ordered ZnAl0.5In1.5O4 in No. 166 was studied in AM05 (remark: doubtful: it includes the strain energy of another functional's geometry), where its energy relative to the composition-weighted average of ZnAl2O4 and ZnIn2O4 in their Fd-3m forms equals 46.16 meV per atom.